Computed values

When the (110) surface of Co3CuAl2 (P4mm) (3.9 Å film) is calculated with PET-OMat-S (machine-learned potential), the surface energy γ is 1.68 J m-2.
When a VFePt2(100) slab (Pmmn) (6.4 Å film) is calculated with SevenNet-l3i5 (machine-learned potential), the surface energy γ is 1.77 J m-2.
When a EuCuGa3(100) slab (I4mm) (8.4 Å film) is calculated with r²SCAN (remark: not the ground state), the surface energy γ is 1.09 J m-2.
When the (100) surface of PdZrAs2 (P4/nmm) (5.8 Å film) is calculated with r²SCAN, the surface energy γ is 1.31 J m-2.
We ran r²SCAN on a TiCoNiZn(110) slab (F-43m) (10.2 Å film) and found that its surface energy γ is 2.08 J m-2.
When an ordered Mg0.5Zn0.5Zr2(110) slab (P4/mmm) (6.6 Å film) is calculated with SevenNet-l3i5 (machine-learned potential), the surface energy γ is 0.95 J m-2.
When a Ti5MoRu4(101) slab (P4/mmm) (12.0 Å film) is calculated with MACE-MPA-0 (machine-learned potential), the surface energy γ is 2.86 J m-2.
We ran PBEsol on a rhombohedral SmOF(0001) slab (12.8 Å film) and found that its surface energy γ is 1.04 J m-2.
We ran PBEsol on the (100) surface of KCaAs (P4/nmm) (7.6 Å film) and found that its surface energy γ is 0.54 J m-2.
When a CaZn2Al2(110) slab (P4/nmm) (8.3 Å film) is calculated with PET-OMat-S (machine-learned potential), the surface energy γ is 0.87 J m-2.
When a FeCoPd2(100) slab (I4/mmm) (3.7 Å film) is calculated with PBEsol+SOC, the surface energy γ is 2.09 J m-2.
When an ordered Mg0.75Zn0.25O(100) slab (Imm2) (8.7 Å film) is calculated with rigid-ion Morse (force field), the surface energy γ is 1.16 J m-2.